one adsorbed rhodium atom at a step with a triangular microfacet (B type) on the (111) surface of copper by transition-state theory on PBEsol with r²SCAN+rVV10's prefactor (remark: the same calculation in r2SCAN+rVV10 missed its lab check on barriers; the adatom is metastable, as it's lower once it enters or rearranges the surface; the prefactor is assumed, and may be tenfold off; only a scale, as the barrier is under 3 kT) → step-down rate per path via exchange with a step-edge atom at 25 °C 1.3e+12 s⁻¹, step-down rate per path via exchange with a step-edge atom at 100 °C 1.4e+12 s⁻¹, step-down rate per path via exchange with a step-edge atom at 250 °C 1.6e+12 s⁻¹, step-down rate per path via exchange with a step-edge atom at 400 °C 1.7e+12 s⁻¹